Crystal, Space group, Case, Method, Remark, Result
InGaZnO4, P2/m, "N on O's site next to N on O's site, an ordered alloy", HSE06, N_O–N_O(+4) can rearrange into a lower defect; N_O–N_O(+4) may not be converged; N_O(+5) may not be converged, Eb for Fermi level at the valence band maximum (> 0 is attractive) -1.33 eV
CaCuAs, P63/mmc, "V(As) center, in the growth that favours it most", r²SCAN with HSE06 band edges, further charges may be stable, "formation energy (charge +1, Fermi level at VBM) 2.52 eV; formation energy (charge 0, Fermi level at VBM) 3.01 eV"
BeGeN2, Pna21, Ge(Be) center, r²SCAN with HSE06 band edges, further charges may be stable, photoluminescence linewidth at 300 K for recombination of a valence-band hole with the defect in charge state 0 0.73 eV
baddeleyite-type hafnium oxide, -, nearest-neighbor S(O)–Lu(Hf) pair, HSE06, Lu_Hf–S_O(+7) may not be converged; a level of Lu_Hf–S_O may be missing, metastable trap level Et − Ev (7+/6+) 1.40 eV; metastable trap depth Ec − Et (7+/6+) 4.29 eV
La2Ag2O2TeSe, P4mm, "N(Se) center, in the growth that favours it most", r²SCAN with HSE06 band edges, further charges may be stable, "formation energy (charge 0, Fermi level at VBM) 4.84 eV; formation energy (charge -1, Fermi level at VBM) 5.19 eV"
K3P6N11, P4132, "K vacancy, site 4a at 0.38 0.38 0.38", r²SCAN with HSE06 band edges, further charges may be stable, number of unpaired spins in charge state 0 1; number of unpaired spins in charge state -1 0.00
Sc4C3(110), I-43d, "outermost layer half a plane of C, subsurface C and Sc, from the bulk band edges", r2SCAN, -, E_vac − E_VBM 3.5 eV
Sr3CuFe2O8(001), Pmmm, "outermost layer half a plane of CuO, subsurface O", r2SCAN, -, "Cu surface-atom displacement along the outward normal, referenced to the slab center -0.04 Å; O surface-atom displacement along the outward normal, referenced to the slab center 0.05 Å"